compound & space group & system & functional & remark & result \\
\hline
freestanding HfO2 membrane with (001) faces and 6 cation layers, derived from the polar oIII polymorph (Pca2_1) & - & polar axis c, 1×2 cell, with 2 × (OH⁻ added on the positive face and H⁺ added on the negative face), doped with 1 Ta for Hf and 1 N for O per 52 Å² cell, dopants in the outermost cation layer at the polarization's negative face & one-shot HSE06 on r2SCAN+rVV10 orbitals and geometries & the same calculation in r2SCAN+rVV10 missed its lab check; includes a lasting rearrangement of the host & segregation energy from the film's middle (negative if favorable) -1.239 eV per Ta \\
reaction SiH3Cl* → SiH3* + Cl* on Si-terminated C54-TiSi2(111) precovered with 10.3 Cl per nm² & - & 1.36 nm² cell & harmonic transition-state theory on RPBE//rev-vdW-DF2 & the layer has a lower arrangement that the search missed; the barrier may be too high, as the path starts above the reactants' lowest state; the surface itself rearranges; counts from the reactant's rearranged layer; the top may be too high, as its layer is in a higher form than the reactant's; may include a further rebuilding of the surface & log10 γ (reaction probability per gas-phase collision with the surface, no blocking by the layer, 300 °C) -34.9 \\
bare W(110) & - & (cyclopentadienyl)tris(dimethylamido)hafnium adsorbed on a full inhibitor layer of 3-hexyne (bound by hexyne → C6H9* + ½ H2; 3.4 per nm²), 1.48 nm² cell, gas at 10 Pa & transition-state theory on optB88-vdW//r2SCAN+rVV10 & not checked against measurements; with estimated vibrations & log10 θ_mol,eq (fractional, non-reactive) at 250 °C -6.5 \\
surface reaction CH3CH(CH3)OH_ads → CH3C(CH3)OH_ads + H_ads on single-crystal Mo(110) & - & - & optB88-vdW//rev-vdW-DF2 & not checked against measurements & surface reaction energy ΔE, each adsorbate in its own cell -0.16 eV \\
surface reaction cyclo[C(CH3)(SiI)CHCHCHCH](ads) → MeCp(ads) + SiI(ads) on PtSi(011) with Si termination (b < a < c setting) & - & - & harmonic transition-state theory on r2SCAN+rVV10//rev-vdW-DF2 & the same calculation in rev-vdW-DF2 missed its lab check on barriers; the saddle is mainly another motion than the bond's breaking; further bonds break past the saddle & log10 k_fwd (s⁻¹) at 200 °C 2.9; log10 k_fwd (s⁻¹) at 300 °C 4.7; log10 k_fwd (s⁻¹) at 400 °C 6.0; log10 of the reverse rate coefficient in s⁻¹ per surface site at 300 °C, for unit coverages of the reacting species 3.8 \\
gaseous Ir(CH2CHCH2)(CO)3 & - & 10 Pa in 100 Pa of N2 & unimolecular rate theory on ωB97M(2)//PBE0-D3(BJ) & the same calculation in ωB97M-V missed its lab check on main-group rates & lg(k_upper / s⁻¹) at 100 °C, one-step unimolecular decomposition, sum over channels 4.7; lg(k_upper / s⁻¹) at 200 °C, one-step unimolecular decomposition, sum over channels 5.9; lg(k_upper / s⁻¹) at 300 °C, one-step unimolecular decomposition, sum over channels 6.4; lg(k_upper / s⁻¹) at 400 °C, one-step unimolecular decomposition, sum over channels 6.7 \\
Si0.5Ge0.5(100) with coadsorbed OH (on every dimer Si) and H (on every dimer Ge) in an alternating-side pattern along the row & - & etch step (*Ge)(*GeH)(*Si)Si(OH) + H2O(g) → (*Ge)(*GeH)Si(OH)2 + *SiH (H2O breaking the Si-Si back bond), at the Si that starts bonded to O at 1.66, Si at 2.36, Ge at 2.40 and Ge at 2.47 Å, whose 2.36 Å bond breaks, 1.22 nm² cell & transition-state theory on RPBE//r2SCAN+rVV10 & r2SCAN+rVV10 missed its lab check on barriers; one random arrangement of the alloy & base-10 logarithm of the reaction rate in s⁻¹ per unoccupied site, starting from the gaseous reactant at 1 Torr and 25 °C -24.3; base-10 logarithm of the reaction rate in s⁻¹ per unoccupied site, starting from the gaseous reactant at 1 Torr and 250 °C -13.2; base-10 logarithm of the reaction rate in s⁻¹ per unoccupied site, starting from the gaseous reactant at 1 Torr and 600 °C -7.2; log10 of the forward rate constant (s⁻¹) at 25 °C, starting from the adsorbed reactant -16.7; log10 of the forward rate constant (s⁻¹) at 250 °C, starting from the adsorbed reactant -4.3 \\
GaN & - & nearest-neighbor Mg_Ga–V_Ga pair, charge -1, spin 3/2, about C1 symmetry, nucleus: Ga with 4 N at 1.93 to 1.95 Å, 5.15 Å from the atom with the most spin & hybrid DFT (HSE06) & - & ∫(ρ↑ − ρ↓) dV over the atom's Voronoi cell -0.003 electrons; site-projected net spin of s character (PAW sphere) -0.006 electrons; p-orbital spin population in the atom's PAW sphere -0.011 electrons; d contribution to the site's PAW-sphere spin magnetisation 0.010 electrons \\
orthorhombic BaRu2Ge2 & Fddd, #70 & r2SCAN structure, axes a < b < c & DFT (r2SCAN) & - & Fermi velocity averaged over the Fermi surface 3.13 ×10⁵ m/s \\
quartz (SiO2) & P3_221, #154 & nearest-neighbor As_Si–H_i pair, net spin 1 μB at charge -1 and 0 μB at charge -2, in a metastable form at charge -2 & HISS & it has rearranged away from the named sites; one charge is never the lowest (negative U); the pair isn't bound at some charges; such barriers missed their lab check, and real ones can be far lower & ΔE_b for electron capture, q = -1 (classical, from potential energy curves along the configuration coordinate) 0.12 eV; Marcus activation energy for electron capture by the defect in charge state -1 0.10 eV \\
SiOCN (amorphous, 11 at% H, model formula Si40O40N18C10H14) & - & reaction Si-C + H2 → Si-H + H-C of one molecule with one Si-C bond, lowest found in a search over such bonds & r2SCAN on r2SCAN+rVV10 geometries & barely checked against measurements; the glass is a bond-switching model; probably about 0.2 eV too low, to judge by coupled cluster on molecules & transition-state energy relative to the gas-phase molecule and pristine glass 1.77 eV \\
bare m-HfO2(001) surface & - & etch step CF4(g) → CF3 (on 1 Hf and 1 O) + F (on 2 Hf) (CF4 breaking its C-F bond), 1.06 nm² cell & rev-vdW-DF2//r2SCAN+rVV10 & not checked against measurements; the surface is metastable, as it has a lower form & E(TS) − E(adsorbed state) 1.42 eV; transition-state energy vs. reactants at infinite separation 1.22 eV; activation energy of the reverse reaction 3.81 eV; highest overall barrier between any state and a later state on the energy profile 1.42 eV \\
amorphous In-Ga-Zn oxide (In:Ga:Zn = 2:1:1) & - & O atom (bonded to 1 In, 1 Ga and 1 Zn; 2.45 Å from the defect) at interstitial H (charge +1; as a hydroxyl; nearest metals Zn at 2.6 Å, In at 2.6 Å, In at 2.6 Å, Zn at 3.0 Å and Ga at 3.0 Å) & DFT (r2SCAN) & such values missed their lab check; a learned potential made the glass & NQCC C_Q for ¹⁷O 5.33 MHz; asymmetry parameter of the nuclear quadrupole interaction 0.69 \\
amorphous Al2O3 with 7.2 F per nm² & - & surface Al atom (bonded to 4 O, and to F of the adsorbate; 3.0 Å below the adsorbate-free surface's top heavy atom) beside reacted HF (split into F (on Al) and H (on O)), coverage 0.90 per nm² & r2SCAN on r2SCAN+rVV10 geometries & one small patch, and a learned potential made the glass; the surface is metastable, as it has a lower form; other products may be lower & atoms-in-molecules (AIM) charge on Al in the ground state 2.50 e; Bader atomic charge q(Al) in the core-hole final state, hole charge counted 2.96 e \\
bare RuAl(110) & - & surface Ru atom (bonded to 6 Al and 4 Ru, and to Ti of the adsorbate; 0.1 Å below the adsorbate-free surface's top heavy atom) beside intact adsorbed TiBr4, coverage 1.00 per nm² & r2SCAN ΔSCF on r2SCAN+rVV10 geometries & its lab check passed, but had no case like this; partly dissociated, with a bond stretched by over 18%; at best metastable, as a reacted form is lower & Ru 3d5/2 binding energy shift relative to the substrate peak 0.50 eV; Ru 3d5/2 XPS shift due to initial-state effects, measured from the substrate's own peak 0.22 eV; final-state contribution to the Ru 3d5/2 core-level shift relative to the substrate peak 0.28 eV \\
anatase TiO2 with 6 Zr for Ti in 8 formula units & - & one quasi-random cell, stress-free, space group P-1 & r2SCAN+rVV10 & not checked against measurements & effective number of neighbours coordinating zirconium 5.9; Δr_max(Zr) from the ideal site 0.10 Å; Δr_max(O) from the ideal site 0.21 Å \\
the gas-phase reaction [Hf(OiPr)4]2 → 2 Hf(OiPr)4 & - & - & a collision-limit estimate on r2SCAN-D4//PBE0-D3(BJ) & not checked against measurements; at the collision or kT/h limit & upper limit of log10 k∞ (k∞ in s⁻¹) at 400 °C 13.1 \\
the reaction AlCpCl2* → AlCl2* + (Cp)* on Al-terminated γ-TiAl(110) & - & - & harmonic transition-state theory on RPBE//rev-vdW-DF2 & - & log10 k_fwd (s⁻¹) at 200 °C 8.8; log10 k_fwd (s⁻¹) at 300 °C 9.5; log10 k_fwd (s⁻¹) at 400 °C 10.0; log10 of the reverse rate coefficient in s⁻¹ per surface site at 300 °C, for unit coverages of the reacting species 8.4; log10 of the fraction of gas-phase collisions with the surface that lead to reaction at 300 °C -1.3 \\
the gas-phase dissociative ionization e⁻ + Si(OH)(OtBu)2 → Si(OtBu)2 + OH⁺ + 2 e⁻ & - & - & r2SCAN-D4//ωB97X-D3(BJ) & not checked against measurements & thermochemical threshold at 0 K 16.63 eV \\
gaseous SnCl3(NSi2H6)⁻ & - & doublet, anion of: trichloro(disilylamido)tin & ωB97X-D3(BJ) & - & largest ∠Cl–Sn–N 101 deg \\
clean (-111) surface of monoclinic ZrO2 & - & ordered monolayer of the phosphonic acid C8H19O3P (R-PO(OH)2 → RPO3H* + H*, R = octyl, H* on a surface anion), 2.25 molecules per nm², 1 per cell & rev-vdW-DF2 & protons moved, so the layer isn't quite the equation's product & number of gauche torsions along the tails, N_g 0 per cell; average number of bonds anchoring the adsorbate to the surface 3 per molecule; mean bonding distance between oxygen in the molecule and zirconium in the surface 2.19 Å \\
the aqueous conversion of [Ru(SO4)2(H2O)4]⁻ (octahedral, doublet, ligand bound by 2 sulfuryl O) to [Ru(SO4)2(H2O)3]⁻ (octahedral, doublet, ligand bound by 3 sulfuryl O) & - & balanced by liquid water; ligand, in any protonation state: sulfate & LC-ωPBE-D3(BJ)/SMD//B3LYP-D4 with no outer waters & not checked against measurements & standard-state Gibbs free energy change (25 °C) 15.7 kJ mol⁻¹ \\
antiparallel PtS2/GaS heterobilayer with AbbA AcB stacking (PtS2 on top) & - & sites lettered from the bottom, anions in capitals, strained to a common lattice & rev-vdW-DF2 & not checked against measurements & dipole potential step (upper vacuum relative to lower vacuum) -74.9 mV \\
gaseous Zr(OMe)4(CO) & - & name: carbonyltetramethoxozirconium & binary-encounter-Bethe (BEB) theory on Hartree-Fock orbitals with an ωB97M-V threshold & not checked against measurements; Hartree-Fock's electronic state may differ from DFT's & total electron impact ionisation cross-section at 10 eV 0.134 Å²; total electron impact ionisation cross-section at 12 eV 0.808 Å²; total electron impact ionisation cross-section at 15 eV 2.64 Å²; total electron impact ionisation cross-section at 20 eV 6.96 Å²; total electron impact ionisation cross-section at 30 eV 14.5 Å²; total electron impact ionisation cross-section at 50 eV 21.6 Å² \\
the reaction acac* → CH3C(CH)O* + CH3CO* on Ni/Si-terminated NiSi(111) & - & acac: acetylacetonate & harmonic transition-state theory on rev-vdW-DF2 & this method missed its lab check on barriers; the barrier may be too low, as DFT didn't follow the whole path & log10 k_fwd (s⁻¹) at 200 °C 5.6; log10 k_fwd (s⁻¹) at 300 °C 6.9; log10 k_fwd (s⁻¹) at 400 °C 7.9; log10 of the reverse rate coefficient in s⁻¹ per surface site at 300 °C, for unit coverages of the reacting species 1.8 \\
the aqueous cleavage of the Ge-H bond of Ge(OH)3-H by HF & - & 3 further explicit waters, etchant at 1 mol/L, associative path & B3LYP-D4/C-PCM & this method missed its lab check; ωB97M-V's barriers for Ge and SiGe are far above those from measured etch rates & free-energy increase ΔG at 25 °C between the two states identified by ωB97M-V as setting the barrier 129.4 kJ mol⁻¹ \\
amorphous phase of In-Ga-Zn-O with 3:1:1 cation stoichiometry & - & O atom (bonded to 2 In and 2 Ga; 3.05 Å from the defect) at an O vacancy (charge 0; the missing O was bonded to 1 In and 2 Ga; nearest metals Ga at 1.6 Å, In at 1.7 Å, Ga at 2.4 Å, Zn at 2.6 Å and In at 3.4 Å) & DFT (r2SCAN) & such values missed their lab check; a learned potential made the glass & NQCC C_Q for ¹⁷O 2.44 MHz; asymmetry parameter of the nuclear quadrupole interaction 0.57 \\
amorphous phase of In-Ga-Zn-O with 1:4:1 cation stoichiometry & - & Ga atom (bonded to 4 O; 2.77 Å from the defect) at interstitial H (charge +1; as a hydroxyl; nearest metals Ga at 2.4 Å, Ga at 2.6 Å, In at 2.6 Å, Ga at 2.8 Å and Ga at 2.9 Å) & DFT (r2SCAN) & not checked against measurements; a learned potential made the glass; includes a lasting rearrangement of the glass; without the cell's charged background, about 0.2 eV higher per unit of positive charge; with the core hole its sign may differ & initial-state Ga 1s core-level shift (CLS) from the mean Ga binding energy in the defect-free film 0.66 eV; Ga 1s binding energy shift without final-state effects, relative to the same atom in the absence of the defect 0.15 eV \\
defective TiO2 (structure type α-PbO2) with 1 O missing and 2 Ti substituted by Al in 12 f.u. & - & one quasi-random cell, stress-free, space group P1 & r2SCAN+rVV10 & not checked against measurements; the α-PbO2-type cell's phonons weren't tested & smallest unit-cell parameter 4.509 Å; intermediate lattice parameter 4.888 Å; max(a, b, c) 5.462 Å; unit-cell volume per formula unit (V/Z) 30.09 Å3; maximum displacement d_max from ideal sites 0.42 Å \\
removal of one bromine atom from an isolated BH2Br molecule to leave BH2 & - & - & ωB97M-V//ωB97X-D3(BJ) & not checked against measurements & bond cleavage energy at 0 K 4.54 eV \\
gas-phase dissociation SbH2(OMe) → SbH2 + OCH3 & - & - & CCSD(T)//ωB97X-D3(BJ) & not checked against measurements & bond cleavage energy at 0 K 2.79 eV \\
HCl adsorbed on bare Al(111) & - & coverage 0.91 per nm², intact & r2SCAN+rVV10 & at best metastable, as a reacted form is lower in r2SCAN+rVV10 & deformation energy of the substrate 0.00 eV; deformation energy of the adsorbate 0.01 eV; adsorbate-surface interaction energy relative to the deformed fragments -0.20 eV; change in nonlocal dispersion energy on adsorption -0.08 eV; ΔZPVE upon adsorption 0.00 eV; maximum harmonic frequency of the adsorbate 2635 cm⁻¹ \\